First-principles data

We ran WC on a (1 1 0)-oriented surface of Zr8N3O2 in No. 12 (film thickness 5.5 Å) (remark: doubtful: it includes the strain energy of another functional's geometry) and found that its surface energy σ is 2.06 J/m². When a neutral oxygen monovacancy (V_O) (4-fold site) in Ba3SiO5 in No. 215 (36-atom supercell) is calculated with evGW0@r2SCAN, the calculated largest eigenvalue gap in the neighborhood of the Fermi level is 3.872 eV and the calculated HOMO-LUMO gap is 3.872 eV. We ran vdW-DF-C09 on a (0 0 1)-oriented surface of Pt2Ni in No. 141 (film thickness 5.7 Å) and found that its vacuum work function is 5.35 eV. When nickel substituting for palladium (Ni_Pd) (site 3 of 4) in keithconnite (Pd20Te7) (1-in-20 replacement) is calculated with DFT (PBEsol), the average DOS within approximately ±0.4 eV of the Fermi level is 0.464 states/eV per atom.